DFT results

* Ti3VB4 (Cm): r²SCAN average distance from V to its 7 nearest neighbors 2.339 Å, average distance from Ti to its 7 nearest neighbors 2.356 Å